{"formula": "SiH adsorbed on the Rh(111) surface", "xc": "rev-vdW-DF2", "q_Bader(ads) [e]": 0.89, "adsorbate-induced work function change, one adsorbate per 1.01 nm² [eV]": -0.19, "highest-frequency harmonic mode of the adsorbate [cm⁻¹]": 2091}
{"formula": "benzotriazole adsorbed on amorphous SiO2 with 4.1 Si-CH3 per nm²", "case": "molecular adsorption, coverage 0.69 nm⁻²", "xc": "r²SCAN+rVV10", "remark": "one small patch, and a learned potential made the glass", "total Bader charge summed over the adsorbate atoms, net of nuclear charge [e]": 0.01, "VL shift upon adsorption [eV]": 0.23}
{"formula": "CHCHCCH2O adsorbed on Ru(10-15)", "xc": "rev-vdW-DF2", "q_Bader(ads) [e]": -1.12, "adsorbate-induced work function change, one adsorbate per 1.35 nm² [eV]": -0.29, "highest-frequency harmonic mode of the adsorbate [cm⁻¹]": 2975}
{"formula": "MoO(CH3)Cl2 adsorbed on the Mo(110) surface", "xc": "rev-vdW-DF2", "remark": "a bond is so stretched that an adsorbate may be little more than its pieces; some starts fell apart, so it may be short-lived", "q_Bader(ads) [e]": -1.58, "adsorbate-induced work function change, one adsorbate per 1.12 nm² [eV]": -0.27, "highest-frequency harmonic mode of the adsorbate [cm⁻¹]": 2996}
{"formula": "tricarbonyl(2,3-dimethylbutadiene)ruthenium adsorbed on bare TiN(100)", "case": "coverage 0.86 per nm², intact", "xc": "r²SCAN+rVV10", "total Bader charge summed over the adsorbate atoms, net of nuclear charge [e]": -1.29, "Δφ upon adsorption [eV]": 0.49}
{"formula": "Ta(NMe2)5 adsorbed on bare Ir(111)", "case": "molecular adsorption, coverage 0.98 nm⁻²", "xc": "r²SCAN+rVV10", "remark": "partly dissociated, with a bond stretched by over 18%", "total Bader charge summed over the adsorbate atoms, net of nuclear charge [e]": 0.22, "Δφ upon adsorption [eV]": -2.14}
{"formula": "GaMe3 adsorbed on Si(100)-(2×1), with one NH2 and one H on each dimer, and every NH2 on the same side of the row", "case": "molecular adsorption, coverage 0.85 nm⁻²", "xc": "r²SCAN+rVV10", "total Bader charge summed over the adsorbate atoms, net of nuclear charge [e]": -0.11, "VL shift upon adsorption [eV]": 0.62}
{"formula": "surface-bound SiHBr on silicon-terminated C54-TiSi2(111)", "xc": "rev-vdW-DF2", "q_Bader(ads) [e]": -0.20, "adsorbate-induced work function change, one adsorbate per 1.36 nm² [eV]": 0.18, "highest-frequency harmonic mode of the adsorbate [cm⁻¹]": 2102}
{"formula": "HfI4 adsorbed at the fluorinated (-111) face of monoclinic HfO2, 18.3 F per square nanometre", "case": "molecular adsorption, coverage 0.76 nm⁻²", "xc": "r²SCAN+rVV10", "remark": "the surface is metastable, as it has a lower form; at best metastable, as a reacted form is lower in r2SCAN+rVV10; a bond of the surface opens", "total Bader charge summed over the adsorbate atoms, net of nuclear charge [e]": 0.26, "VL shift upon adsorption [eV]": 0.30}
{"formula": "SiCl2OC(CH3)(CHC(CH3)(O)) adsorption on Ni/Si-terminated NiSi(111)", "xc": "rev-vdW-DF2", "remark": "the surface itself rearranges", "q_Bader(ads) [e]": -2.58, "adsorbate-induced work function change, one adsorbate per 1.54 nm² [eV]": 0.11, "highest-frequency harmonic mode of the adsorbate [cm⁻¹]": 3077}
{"formula": "GaMe2Cl adsorbed on hydroxylated α-Al2O3(0001), with 15.3 bridging OH per nm²", "case": "molecular adsorption, coverage 0.73 nm⁻²", "xc": "r²SCAN+rVV10", "total Bader charge summed over the adsorbate atoms, net of nuclear charge [e]": -0.04, "VL shift upon adsorption [eV]": 1.01}
{"formula": "(benzene)(1,3-cyclohexadiene)ruthenium adsorbed on bare W(110)", "case": "molecular adsorption, coverage 0.88 nm⁻²", "xc": "r²SCAN+rVV10", "remark": "partly dissociated, with a bond stretched by over 18%", "total Bader charge summed over the adsorbate atoms, net of nuclear charge [e]": -1.97, "Δφ upon adsorption [eV]": -1.18}
{"formula": "SiH2Cl2 adsorbate on a bare hexagonal La2O3(0001) slab", "case": "molecular adsorption, coverage 0.83 nm⁻²", "xc": "r²SCAN+rVV10", "remark": "at best metastable, as a reacted form is lower in r2SCAN+rVV10", "total Bader charge summed over the adsorbate atoms, net of nuclear charge [e]": 0.02, "VL shift upon adsorption [eV]": 1.51}